Computed values

Task: estimate the r2SCAN result for CoB (I41/amd).
Answer: Im ε_inter at ħω = 0.5 eV 28, Im ε_inter at ħω = 0.75 eV 25, Im ε_inter at ħω = 1 eV 30, Im ε_inter at ħω = 1.25 eV 33, Im ε_inter at ħω = 1.5 eV 31 and Im ε_inter at ħω = 2 eV 32

Task: estimate the r2SCAN result for the Sr-Cu-Ga-Al compound SrCu2GaAl2 (Cmcm).
Answer: strontium electric field gradient (V_zz) -3.29 ×10²¹ V/m², Sr-site field-gradient asymmetry parameter 0.75, Sr NQCC (absolute value) 24.2 MHz, highest ν_NQR(Sr) 3.85 MHz, copper electric field gradient (V_zz) -1.83 ×10²¹ V/m² and Cu-site field-gradient asymmetry parameter 0.54